Formula & Symmetry & Method & Remark & Result \\
\hline
Ca2CuAl2 & Immm, no. 71 & r2SCAN meta-GGA & - & resistivity times mean free path along worst axis 34.1 ×10⁻¹⁶ Ω m² \\
KCrVBr6 & P-31c, no. 163 & r2SCAN+U+rVV10 & - & quadrupole coupling size (Cr) 0.843 MHz; highest NQR line (Cr) 0.422 MHz; field gradient Vzz (V) 0.40 ×10²¹ V/m²; field gradient's asymmetry (V) 0.00; quadrupole coupling size (V) 0.507 MHz; highest NQR line (V) 0.109 MHz \\
BaIrSn2 & Cmcm, no. 63 & r2SCAN meta-GGA & - & interband ε2 (0.5 eV) 39; interband ε2 (0.75 eV) 29; interband ε2 (1 eV) 19; interband ε2 (1.25 eV) 15; interband ε2 (1.5 eV) 14; interband ε2 (2 eV) 11 \\
Ag2VO2(AsO4) & P-1, no. 2 & r2SCAN + spin-orbit coupling & - & valence spin splitting 0.00 meV; valence spin splitting coefficient α 0.00 eV Å; conduction spin splitting 0.00 meV; conduction spin splitting coefficient α 0.00 eV Å \\
Sr2ErPaS6 & P21/c, no. 14 & r2SCAN+rVV10 shifted to the HSE06 gap & 4f levels left out & onset of direct absorption at 1 per μm 3.33 eV; calculated onset above band gap 0.12 eV; onset of direct absorption at 10 per μm 3.48 eV; direct absorption at 589 nm 0.00 per μm; efficiency of an ideal solar cell 0.5 μm thick by direct absorption 2.2 % \\
Ca7MnN6 & Pbcn, no. 60 & r2SCAN meta-GGA & - & volume 15 Å³ per atom \\
PrRu2Ge2 & I4/mmm, no. 139 & r2SCAN meta-GGA & - & reflectance (450 nm) 40 %; reflectance (550 nm) 45 %; reflectance (633 nm) 49 %; reflectance (650 nm) 49 % \\
MnInTiTe3 & P21/m, no. 11 & r2SCAN+rVV10 shifted to the HSE06 gap & - & refractive index at long wavelengths 3.98; electronic permittivity 15.8; refractive index at 589 nm 4.36; birefringence at long wavelengths 0.291; birefringence at 589 nm 0.497; onset of direct absorption at 1 per μm 0.87 eV \\
C8H9BCuF6N4 & P4/nbm, no. 125 & r2SCAN+rVV10 & - & electron density of states mass 21 m_e; effective density of conduction states at 300 K 2.5e+21 per cm³; distance to the next conduction band of its spin 0.44 eV; hole mass 2.1 m_e; hole density of states mass 4.1 m_e; effective density of valence states at 300 K 2.1e+20 per cm³ \\
ScRh4ZnAl2 & P4/mmm, no. 123 & r2SCAN meta-GGA & - & volume 14 Å³ per atom \\
Sc2IrGe2 & P4/mbm, no. 127 & r2SCAN meta-GGA & - & interband ε2 (0.5 eV) 30; interband ε2 (0.75 eV) 22; interband ε2 (1 eV) 15; interband ε2 (1.25 eV) 14; interband ε2 (1.5 eV) 11; interband ε2 (2 eV) 14 \\
Co3Ti3Te2O16 & Cm, no. 8 & r2SCAN+U & - & energy of formation -1.9 eV per atom \\